Calculated properties

1. zinc blende gallium(III) arsenide, chromium substituting for gallium, charge 0, spin 3/2, about C3v symmetry, nucleus: Cr with 4 As at 2.46 to 2.47 Å, part of the defect and with the most spin: r2SCAN on HSE06 geometries (remark: transition-metal guests' couplings missed their lab check; the orbital term is left out, and may be large; in a test radical the isotropic part was over 25% off the all-electron value) Fermi contact hyperfine coupling of ⁵³Cr 1.96 MHz, b(⁵³Cr) (hyperfine convention A∥ = a_iso + 2b) -3.62 MHz
2. diamond cubic silicon, substitutional zinc impurity next to the chromium interstitial, charge +1, spin 3/2, about C3v symmetry, nucleus: Cr with 1 Zn at 2.45 Å and 9 Si at 2.57 to 2.87 Å, part of the defect and with the most spin: hybrid DFT (HSE06) (remark: transition-metal guests' couplings missed their lab check; may be spin-contaminated; the orbital term is left out, and may be large) Fermi contact hyperfine coupling of ⁵³Cr 17.5 MHz, b(⁵³Cr) (hyperfine convention A∥ = a_iso + 2b) 1.52 MHz